{"compound": "Sc2Si3", "space_group": "Fdd2, no. 43", "system": "Ta_Sc defect, 1 in 12", "method": "HISS", "density of electronic states g(E) within roughly 0.4 eV on either side of the Fermi level [states/eV per atom]": 0.271}
{"compound": "Ga2Te5", "space_group": "C2/m", "system": "sheet, 1 layer", "method": "PBEsol+D3(BJ)", "IP [eV]": 4.79}
{"compound": "Cu4GeS8SiZn2", "space_group": "Amm2, no. 38", "method": "MN12-SX", "computed bandgap energy [eV]": 1.67}
{"compound": "AsRuSb", "space_group": "P2_1/c, no. 14", "system": "(110) surface plane, 12.4 Å film", "method": "HISS+SOC", "remark": "doubtful", "electron affinity (EA) [eV]": 4.63}
{"compound": "Br6CrLiRb2", "space_group": "P-3m1, no. 164", "system": "(10-10) surface plane, 18.9 Å film", "method": "HISS", "largest local spin magnetic moment μ_spin [μB]": 3.051}
{"compound": "Ba4CaNb3O12", "space_group": "Im-3m", "system": "Zr substituting for Nb, 1 in 6", "method": "DFT-r2SCAN", "density of electronic states g(E) within roughly 0.4 eV on either side of the Fermi level [states/eV per atom]": 0.181}
{"compound": "FrH3K2", "space_group": "P-3m1, no. 164", "method": "DFT-HSE06", "atomic volume [Å³/atom]": 26.5}
{"compound": "FeGaIr", "space_group": "P-62m, no. 189", "system": "(10-10) surface plane, 16.4 Å film", "method": "DFT (LDA)", "total magnetic moment per atom [μ_B/atom]": 0.98}
{"compound": "HgS3Zn2", "space_group": "P2_1, no. 4", "method": "PET-OMat-S (machine-learned potential)", "G_VRH [GPa]": 24.39, "Young's modulus (Voigt–Reuss–Hill average) [GPa]": 64.55, "VRH Poisson's ratio": 0.323, "polycrystalline P-wave velocity [km/s]": 4.191, "polycrystalline transverse sound velocity [km/s]": 2.142, "Θ_D (elastic) [K]": 254.0}
{"compound": "Ba5Ca2Sr3Zn2", "space_group": "Imm2, no. 44", "method": "DFT-r2SCAN", "avg. distance from Sr to its 5 NNs [Å]": 3.947}
{"compound": "YAu4", "space_group": "C2/m", "system": "Cd substituting for Au, 1 in 24", "method": "DFT-HSE06", "density of electronic states g(E) within roughly 0.4 eV on either side of the Fermi level [states/eV per atom]": 0.210}
{"compound": "Ag5F8In", "space_group": "I-4, no. 82", "system": "F_i^× defect, 28-atom cell, from the pure elements", "method": "optB88-vdW", "remark": "doubtful: it includes the strain energy of another functional's geometry", "ΔE_f [eV]": -0.61}
{"compound": "AlGeSc", "space_group": "C2/m, no. 12", "method": "DFT-r2SCAN", "cell parameter a [Å]": 10.21, "cell length b [Å]": 3.949, "c-axis lattice parameter [Å]": 6.636, "density ρ [g/cm³]": 4.435, "average nearest-neighbor distance [Å]": 2.648, "conventional-cell β [deg]": 126.0}
{"compound": "Hf7Ta", "space_group": "Im-3m, no. 229", "method": "HISS", "computed bandgap energy [eV]": 0.00}
{"compound": "purple gold (Al2Au)", "system": "Nb_Au defect, 1 in 8", "method": "BEEF-vdW", "remark": "doubtful: it includes the strain energy of another functional's geometry", "substitution energy [eV]": 2.37}
{"compound": "GaN2Sc", "space_group": "R-3m, no. 166", "system": "Ga_Sc^× defect, 28-atom cell", "method": "DFT-r2SCAN", "average outward movement of the atoms coordinating the defect site [Å]": -0.055, "largest displacement of a host atom [Å]": 0.064}